Simulation summary

crystal, system, method, remark, "closest-neighbor bond length of the N atom, to Si [angstrom]"
"N in place of O in the a-SiO2 stack between TaN(001) electrodes, with an added 4.0 O/nm²", "in amorphous SiO2, 9.5 Å from the outermost electrode layer at interface 1, site with 2 Si nearest neighbours, areal density 8.0×10¹³ cm⁻²", r²SCAN, one site in one model, 1.620